First-principles data

Q: What does r²SCAN with independent particles and r²SCANh's gap give for Sr24MnNbW6N32 (space group P1, #1) (gap: own, wavelength: 589, thickness: 500)?
A: The polarization anisotropy of the absorption onset is 0.12 eV, the linear absorption coefficient at a wavelength of 589 nm is 0.57 per μm, the theoretical maximum solar cell efficiency for a film 500 nm thick is 16.2 % and the IPA optical dielectric constant is 5.20.

Q: What does r²SCAN with independent particles and G0W0's gap give for Fe2TiSi (space group Fm-3m, #225) (gap: G0W0, wavelength: 589, thickness: 500)?
A: The polarization anisotropy of the absorption onset is 0.00 eV, the linear absorption coefficient at a wavelength of 589 nm is 33.20 per μm, the theoretical maximum solar cell efficiency for a film 500 nm thick is 27.7 % and the IPA optical dielectric constant is 24.65.

Task: estimate the r²SCAN with independent particles and HSE06's gap result for SrCa(SO4)2 (space group Pmmn, #59) (gap: HSE06, wavelength: 589, thickness: 500).
Answer: polarization anisotropy of the absorption onset 0.01 eV, linear absorption coefficient at a wavelength of 589 nm 0.00 per μm, theoretical maximum solar cell efficiency for a film 500 nm thick 0.0 %, IPA optical dielectric constant 2.54 and Abbe number V_d 81.6

Q: What does r²SCAN+rVV10 with independent particles and HSE06's gap give for Tm7P3S6 (space group P-31m, #162) (gap: HSE06, wavelength: 589, thickness: 500)?
A: The polarization anisotropy of the absorption onset is 0.17 eV, the linear absorption coefficient at a wavelength of 589 nm is 0.00 per μm, the theoretical maximum solar cell efficiency for a film 500 nm thick is 7.7 % and the IPA optical dielectric constant is 7.88.

Q: What does r²SCAN with independent particles and r²SCANh's gap give for W24N47Cl (space group P1, #1) (gap: own, wavelength: 1000, thickness: 500)?
A: The polarization anisotropy of the absorption onset is 0.33 eV, the linear absorption coefficient at a wavelength of 1000 nm is 0.78 per μm, the theoretical maximum solar cell efficiency for a film 500 nm thick is 23.5 % and the IPA optical dielectric constant is 8.48.

Task: estimate the r²SCAN+U with independent particles and HSE06's gap result for Cs6InGaNb8W8O48 (space group P1, #1) (gap: HSE06, wavelength: 589, thickness: 500).
Answer: polarization anisotropy of the absorption onset 0.12 eV, linear absorption coefficient at a wavelength of 589 nm 0.00 per μm, theoretical maximum solar cell efficiency for a film 500 nm thick 1.4 %, IPA optical dielectric constant 4.75 and Abbe number V_d 15.3

Task: estimate the r²SCAN+rVV10 with independent particles and HSE06's gap result for Mg5Cd3Hf4O16 (space group C2, #5) (gap: HSE06, wavelength: 589, thickness: 500).
Answer: polarization anisotropy of the absorption onset 0.03 eV, linear absorption coefficient at a wavelength of 589 nm 0.00 per μm, theoretical maximum solar cell efficiency for a film 500 nm thick 0.0 %, IPA optical dielectric constant 3.56 and Abbe number V_d 40.7

Task: estimate the r²SCAN with independent particles and HSE06's gap result for Mg7Cd5O12 (space group P-3m1, #164) (gap: HSE06, wavelength: 589, thickness: 500).
Answer: polarization anisotropy of the absorption onset 0.47 eV, linear absorption coefficient at a wavelength of 589 nm 0.58 per μm, theoretical maximum solar cell efficiency for a film 500 nm thick 10.7 % and IPA optical dielectric constant 3.95